crystal & symmetry & case & lab value & method & remark & result \\
\hline
monoclinic HfBaSb$_{2}$O$_{8}$ & C2/m, monoclinic & -1.5% biaxial strain in the (001) plane & - & HSE06 hybrid DFT & - & lattice constant a 8.742 Å; lattice constant b 5.837 Å; lattice constant c 8.080 Å; density 5.543 g/cm³; mean distance to the nearest neighbour 1.950 Å; shortest distance from Hf to its first shell of neighbours 2.021 Å \\
hexagonal Hf-Ir-Pd-In compound Hf$_{3}$IrPdIn$_{3}$ & P$\bar{6}$, hexagonal & - & - & r2SCAN meta-GGA & - & lattice constant a 7.443 Å; lattice constant c 3.314 Å; density 12.31 g/cm³; mean distance to the nearest neighbour 2.800 Å; shortest distance from Ir to its first shell of neighbours 2.722 Å; longest distance from Ir to its first shell of neighbours 3.314 Å \\
monoclinic InScCS & P2/m, monoclinic & +0.5% uniaxial strain along [001] & - & r2SCAN meta-GGA & - & lattice constant a 6.074 Å; lattice constant b 3.510 Å; lattice constant c 6.431 Å; density 5.240 g/cm³; mean distance to the nearest neighbour 2.419 Å; shortest distance from S to its first shell of neighbours 2.680 Å \\
monoclinic palladium selenide (Pd$_{3}$Se$_{4}$) & C2/m, monoclinic & -0.5% uniaxial strain along [100] & - & r2SCAN meta-GGA & - & lattice constant a 12.79 Å; lattice constant b 3.841 Å; lattice constant c 6.401 Å; density 7.655 g/cm³; mean distance to the nearest neighbour 2.548 Å; shortest distance from Pd to its first shell of neighbours 2.531 Å \\
monoclinic iridium nickel germanide (Ir$_{3}$NiGe$_{4}$) & Pm, monoclinic & - & - & r2SCAN meta-GGA & - & lattice constant a 5.496 Å; lattice constant b 3.536 Å; lattice constant c 6.231 Å; density 12.70 g/cm³; mean distance to the nearest neighbour 2.445 Å; β of the conventional cell 90.11 ° \\
zircon VGdO$_{4}$ & - & -2.4% uniaxial strain along [001] & unstrained VGdO4 (zircon, I41/amd): a = 7.218, c = 6.356 Å (X-ray powder diffraction), density = 5.48 g/cm³ (single crystal) & DFT (PBEsol) & - & lattice constant a 7.242 Å; lattice constant c 6.149 Å; density 5.606 g/cm³; mean distance to the nearest neighbour 1.812 Å; shortest distance from Gd to its first shell of neighbours 2.340 Å; longest distance from Gd to its first shell of neighbours 2.402 Å \\
orthorhombic chromium manganese arsenide (CrMnAs$_{2}$) & Pmn2$_{1}$, orthorhombic & -0.5% biaxial strain in the (100) plane & - & DFT (PBEsol) & - & lattice constant a 3.261 Å; lattice constant b 5.535 Å; lattice constant c 6.080 Å; density 7.772 g/cm³; mean distance to the nearest neighbour 2.353 Å; shortest distance from Cr to its first shell of neighbours 2.351 Å \\
tetragonal MnCs$_{2}$F$_{2}$I$_{4}$ & I4/mmm, tetragonal & - & - & r2SCAN meta-GGA & doubtful & lattice constant a 7.947 Å; lattice constant c 11.13 Å \\
tetragonal SnHg$_{2}$S$_{2}$Te & I4/mmm, tetragonal & at 3 GPa & - & r2SCAN meta-GGA & - & lattice constant a 4.187 Å; lattice constant c 16.33 Å; density 8.256 g/cm³; mean distance to the nearest neighbour 2.643 Å; shortest distance from Sn to its first shell of neighbours 2.723 Å; longest distance from Sn to its first shell of neighbours 2.960 Å \\
hexagonal Ti-Mo-Co compound TiMoCo$_{6}$ & P$\bar{6}$m2, hexagonal & -2% biaxial strain in the (0001) plane & - & r2SCAN meta-GGA & - & lattice constant a 4.937 Å; lattice constant c 4.103 Å; density 9.534 g/cm³; mean distance to the nearest neighbour 2.399 Å; shortest distance from Mo to its first shell of neighbours 2.469 Å; longest distance from Mo to its first shell of neighbours 2.525 Å \\
monoclinic Y-Fe-In compound YFeIn & C2/m, monoclinic & at 8 GPa & - & DFT (PBEsol) & - & lattice constant a 12.56 Å; lattice constant b 3.728 Å; lattice constant c 4.952 Å; density 7.640 g/cm³; mean distance to the nearest neighbour 2.471 Å; shortest distance from In to its first shell of neighbours 2.642 Å \\
hexagonal LiNaB$_{2}$C$_{2}$ & P$\bar{6}$m2, hexagonal & +3% uniaxial strain along [0001] & - & r2SCAN meta-GGA & - & lattice constant a 2.774 Å; lattice constant c 31.52 Å; density 2.389 g/cm³; mean distance to the nearest neighbour 1.914 Å; shortest distance from Li to its first shell of neighbours 2.408 Å; longest distance from Li to its first shell of neighbours 2.417 Å \\